Calculated properties

| crystal | symmetry | system | functional | remark | result |
|---|---|---|---|---|---|
| gaseous HCOCl | - | name: formyl chloride | r2SCAN-D4//ωB97X-D3(BJ) | not checked against measurements | adiabatic EA (anion relaxes to weakly associated fragments) 0.66 eV; VDE (fragmented anion, loosely held together) 3.03 eV |
| gaseous MoHCl⁺ | - | sextet, rearranged, cation of: chlorohydridomolybdenum | ωB97X-D3(BJ) | - | ω_harm (mode 1 of 3, numbered by increasing wavenumber) 209 1/cm; ω_harm (mode 2 of 3, numbered by increasing wavenumber) 490 1/cm; ω_harm (mode 3 of 3, numbered by increasing wavenumber) 2929 1/cm |
| the reaction Mo(NH)(CO)2* → Mo(NH)(CO)* + CO* on Mo/N-terminated β-Mo2N(001) | - | - | rev-vdW-DF2 | this method missed its lab check | barrier height from the adsorbed reactant to the transition state 0.48 eV |
| the gas-phase reaction SiMe3(NHtBu) → SiMe3 + NHtBu | - | - | PBE0-D3(BJ) | - | r(Si-N), leaving ligand, reactant geometry 1.730 Å; total Wiberg-Mayer bond order to the leaving ligand 0.88; relaxed stretching force constant of the bond being broken 387 N/m; net Bader charge on the leaving group in the reactant -0.79 e; electronic dissociation energy to unrelaxed fragments 423 kJ/mol |
| gaseous ReO⁻ | - | quintet, anion of: rhenium monoxide | ωB97X-D3(BJ) | - | Hirshfeld charge of the rhenium atom -0.50 e; Hirshfeld charge of the oxygen atom -0.50 e; spin population (Hirshfeld) of the rhenium atom 3.75; spin population (Hirshfeld) of the oxygen atom 0.25 |
| amorphous InGaZnO₄ containing an O_i defect | - | at a site where it rests at charge 0 as a peroxide ion, with O bonded to Ga at 1.84 Å, In at 2.18 Å, and O bonded to Zn at 1.98 Å, Zn at 2.02 Å | r²SCAN | a learned potential made the glass; not checked against measurements, and a related check on crystals missed; one site in one model | E(0/2−) - E_VBM 0.67 eV |
| the gas-phase dissociative electron attachment e⁻ + SiMeEt → SiEt⁻ + CH3 | - | - | CCSD(T)//ωB97X-D3(BJ) | not checked against measurements | thermodynamic energy threshold E_thr at 0 K 2.24 eV |
| BiSbTe3 | P2/m | Ta on Bi's site, an ordered alloy, with the pure elements as reservoirs | HSE06 | an unsure finite-size correction; a hybrid suits this metal reservoir poorly; not checked against measurements | formation energy (E_F = E_g/2) 0.29 eV; equilibrium charge state for a mid-gap Fermi level 2 e; E_f(q = +2, E_F = E_VBM) -0.32 eV; E_f(q = +1, E_F = E_VBM) 0.07 eV; E_f(q = 0, E_F = E_VBM) 0.56 eV |